DFT results

- gas-phase reaction SiCl(CH3)3 + Si(NH2)(OSiH3)3 → Si(CH3)3(NH2) + SiCl(OSiH3)3, second reactant: a molecular model of an amino group on oxide; surface modeled: silicon oxynitride: transition-state theory with Eckart tunneling on r²SCAN-D4//ωB97X-D3(BJ) (remark: not checked against measurements) log10 of the rate constant in cm³ molecule⁻¹ s⁻¹ (100 °C, high-pressure limit) -29.5, log10 of the rate constant in cm³ molecule⁻¹ s⁻¹ (200 °C, high-pressure limit) -27.0, log10 of the rate constant in cm³ molecule⁻¹ s⁻¹ (300 °C, high-pressure limit) -25.3, log10 of the rate constant in cm³ molecule⁻¹ s⁻¹ (400 °C, high-pressure limit) -24.2
- hole-induced peroxide defect (self-trapped holes, net charge +2) in amorphous In-Ga-Zn oxide of atomic ratio In:Ga:Zn = 1:4:1, on atoms up to a few Å from a valence-band-edge O atom initially bound to Ga at 1.90 Å and to Zn at 1.91 and 1.98 Å: DFT-HSE06 (remark: a learned potential made the glass; not checked against measurements, and a related check on crystals missed; one site in one model; includes a lasting rearrangement of the glass) transition level below conduction band (+2/0) 2.36 eV, transition level above valence band (+2/0) 0.78 eV
- dried non-crystalline SiO$_2$ featuring exposed, strained Si sites and free OH groups at an areal density of 1.4 nm⁻², reaction HfCl4 → HfCl3* + Cl* (opening one of the surface's Si-O bonds), 1.45 nm² periodic slab model: HSE06-D3(BJ)//r²SCAN+rVV10 (remark: not checked against measurements; one patch of a glass that a learned potential made; the slab has a lower form) reaction energy (from the separated reactants to the adsorbed products) -3.22 eV
- nonpolar Pbcn phase of HfO$_2$ with 3.12% of the cations replaced by La, 3.12% by Gd and 1.56% of the O atoms removed for charge neutrality, unstressed, disorder represented by a single Hf$_{30}$LaGdO$_{63}$ quasirandom cell: r²SCAN+rVV10 effective coordination number of O 2.9, mean bond length of O 2.084 Å
- vacancy of Mo beside O on S's site in free-standing monolayer 2H-MoS2: DFT-HSE06 (remark: such sites, shapes and spins missed their lab check) distance from the O atom to its nearest neighbour, Mo (charge +1) 1.89 Å, Bader charge of the O atom (charge +1) -1.00 e, distance from the O atom to its nearest neighbour, Mo (charge 0) 1.88 Å, Bader charge of the O atom (charge 0) -0.99 e, net spin moment (charge -1) 1 μB, distance from the O atom to its nearest neighbour, Mo (charge -1) 1.91 Å
- clean molybdenum (110) surface, reaction MoO2Cl2 → MoO2Cl2* (between the inhibitors) at a full inhibitor layer of ethanethiol (bound by EtSH → C2H5S* + ½ H2; 5.9 per nm²), less one molecule per cell,, 1.54 nm² periodic slab model: rev-vdW-DF2//r²SCAN+rVV10 (remark: not checked against measurements; the adsorbed precursor is ionized, so this holds only at about one per cell; the top may be a constrained point on the way into the layer) activation barrier (from the adsorbed state) 0.07 eV
- ZrHfO$_4$ (space group Pc, no. 7), H interstitial complexed with a substitutional Y impurity at the Hf site, orthorhombic (polar), alternately stacked (001) planes of Hf and Zr, defect charge 0, C1 point symmetry: RPBE at r²SCAN's lattice bond length H-O (at the defect) 0.979 Å, distance H···O (to the nearest acceptor that the defect's H faces) 1.949 Å
- molecular N$_2$ trapped interstitially in an amorphous In/Ga/Zn oxide, In:Ga:Zn = 3:2:1, site next to a void, relaxing at q = 0 to an N$_2$ molecule with no N–metal bonds, Fermi level at the CBM, referenced to gas-phase N$_2$: DFT-HSE06 (remark: a learned potential made the glass; not checked against measurements; without dispersion; one site in one model) formation energy (charge 0) 0.63 eV
- single O atom inserted into amorphous WN, average over simulation cells, zero-point energy not included: PBEsol on rescaled r²SCAN geometries (remark: not checked against measurements; the glass itself settled at a site, which makes this unsure; a learned potential made the glass) solution energy at the most stable site (per atom, from triplet O2 gas) -2.47 eV
- an isolated pair of neutral Tc and Lu atoms, lowest electronic state found, positive if the Lu end is positive: scalar-relativistic r²SCAN dipole moment (1.4 Å apart) 0.61 D, dipole moment (1.5 Å apart) 1.12 D, dipole moment (1.6 Å apart) 1.62 D, dipole moment (1.8 Å apart) 0.83 D, dipole moment (2 Å apart) 0.60 D
- an O vacancy holding one H in amorphous In-Ga-Zn oxide (In:Ga:Zn = 1:3:6): DFT-HSE06 (remark: a learned potential made the glass; not checked against measurements; the RPA puts such levels lower in energy; some of its traps are shallow in r2SCAN, and may ionise in a larger cell) standard deviation over sites of the transition level (+1/-1) 0.19 eV, standard deviation over sites of the transition level (+1/-1, after any downhill hop at each charge) 0.16 eV
- a-GaZnO (Ga:Zn = 1:1), O atom (bonded to 2 Ga and 1 Zn; 2.24 Å from the defect) at an O vacancy holding one H (charge -1; as H on metal; the missing O was bonded to 2 Ga and 2 Zn; nearest metals Zn at 1.9 Å, Ga at 2.1 Å, Ga at 2.1 Å, Zn at 2.2 Å and Zn at 3.2 Å): HSE06 on r²SCAN geometries (remark: such values missed their lab check; a learned potential made the glass; metals trap two of the electrons, and in HSE06 such forms are almost never as stable as charge +1) quadrupole coupling C_Q of ¹⁷O 5.69 MHz